DFT results

Task: estimate the r2SCAN+rVV10 result for Tl₅Te₂Cl (space group No. 140).
Answer: valence-band hole effective mass within the ab plane 0.22 m₀ and hole mass parallel to the c-axis 0.26 m₀

Q: What does DFT-r2SCAN give for BaCaSc2F10 (space group I4/mmm)?
A: The valence-band hole effective mass within the ab plane is 25 m₀ and the hole mass parallel to the c-axis is 30 m₀.

Task: estimate the DFT-r2SCAN result for K₂Zn(SO₄)₂ (space group No. 14).
Answer: hole effective mass m_h* at 5° from [100] 13 m₀

Task: estimate the r2SCAN+rVV10 result for Tl₂PbBeCl₆ (space group No. 146).
Answer: valence-band hole effective mass within the ab plane 5.6 m₀ and hole mass parallel to the c-axis 3.2 m₀

Task: estimate the r2SCAN+rVV10 result for ordered CaI₁.₅Cl₀.₅ (space group No. 12).
Answer: hole effective mass m_h* at 8° from [100] 1.4 m₀, effective mass of holes in the b direction 2.0 m₀ and hole effective mass at 8° from the normal to the ab plane 7.4 m₀

Task: estimate the r2SCAN+rVV10 result for Sr4AsPCl2 (space group P2/m).
Answer: effective mass of holes in the b direction 0.95 m₀, hole effective mass at 18° from the normal to the ab plane 4.2 m₀ and hole effective mass m_h* at 18° from [100] 7.6 m₀

Q: What does DFT-r2SCAN give for Ca₂ZnAs₂ (space group No. 72)?
A: The effective mass of holes in the b direction is 0.35 m₀, the hole mass parallel to the c-axis is 0.57 m₀ and the hole effective mass along the a axis is 0.81 m₀.

Task: estimate the r2SCAN+rVV10 result for Rb₂SnS₃ (space group No. 12).
Answer: effective mass of holes in the b direction 0.76 m₀, hole effective mass at 17° from the normal to the ab plane 12 m₀ and hole effective mass m_h* at 17° from [100] 33 m₀

Task: estimate the r2SCAN+rVV10 result for LuO(NO₃) (space group No. 39).
Answer: effective mass of holes in the b direction 0.80 m₀, hole mass parallel to the c-axis 11 m₀ and hole effective mass along the a axis 13 m₀

Q: What does DFT-r2SCAN give for Tl₆MoO₁₂ (space group No. 148)?
A: The valence-band hole effective mass within the ab plane is 5.8 m₀ and the hole mass parallel to the c-axis is 8.1 m₀.

Q: What does DFT-r2SCAN give for Ca₂LuBiO₆ (space group No. 14)?
A: The effective mass of holes in the b direction is 2.8 m₀, the hole effective mass at 23° from the a* axis is 3.1 m₀ and the effective mass of holes in a direction inclined at 3° to [101̄] is 4.6 m₀.

Task: estimate the DFT-r2SCAN result for K3GaF6 (space group P21/c).
Answer: effective mass of holes in the b direction 30 m₀ and effective hole mass along a direction tilted 15° from the c axis 48 m₀

Q: What does r2SCAN+rVV10 give for Gd₂GeCl₂ (space group No. 164)?
A: The valence-band hole effective mass within the ab plane is 0.91 m₀ and the hole mass parallel to the c-axis is 22 m₀.

Task: estimate the r2SCAN+U result for BaTmFe₄O₇ (space group No. 4).
Answer: effective mass of holes in the b direction 17 m₀ and hole effective mass m_h* at 12° from [100] 44 m₀

Q: What does DFT-r2SCAN give for HgAsO₃ (space group No. 162)?
A: The valence-band hole effective mass within the ab plane is 1.9 m₀ and the hole mass parallel to the c-axis is 0.37 m₀.

Q: What does DFT-r2SCAN give for Sr₂HgIrO₆ (space group No. 148)?
A: The valence-band hole effective mass within the ab plane is 3.1 m₀ and the hole mass parallel to the c-axis is 2.7 m₀.